We ran HSE06 on O vacancy in FrSc(SeO4)2 (P-3) (site 2d at 1/3 2/3 0.13) (remark: further charges may be stable) and found that its transition level ε(2+/+) measured from the VBM is 0.87 eV, its transition level ε(2+/+) measured down from the CBM is 5.35 eV, its transition level ε(+/0) measured from the VBM is 1.39 eV and its transition level ε(+/0) measured down from the CBM is 4.82 eV.